| formula | symmetry | system | method | remark | result |
|---|---|---|---|---|---|
| TaVC2 | R-3m | (11-20) surface, 7.7 Å film | PET-MAD-S 1.6 (machine-learned potential) | - | surface energy per unit area 3.56 J/m² |
| Cd2ZnS2Se | Imm2 | (010) surface, 8.3 Å film | DFT-PBE | - | calculated band gap Eg 1.48 eV |
| RuCu2Al6 | #164 | neutral Va_{Cu}, 36-atom cell | DFT-PBEsol | - | near-Fermi-level density of states (DOS, window half-width ≈ 0.4 eV) 0.362 states/eV per atom |
| GeSi9 | R3m | Al substituting for Si (site 4 of 9), 1 in 36 | DFT-PBEsol | doubtful | total magnetization of the cell 0.412 μ_B; largest on-site spin moment 0.024 μ_B |
| NaLi2Rh3O6 | C2/m | - | DFT-PBE | - | bulk modulus B 119 GPa |
| BaZnSbF | #129 | In_{Zn}, 1 in 8 | DFT-r2SCAN | - | energy of substitution 0.29 eV |
| Li3Sc | #221 | - | DFT-PBE | - | bulk modulus B 22 GPa |
| MgAl2 | P-3m1 | (0001) surface, 7.2 Å film | SevenNet-l3i5 (machine-learned potential) | - | surface energy per unit area 0.89 J/m² |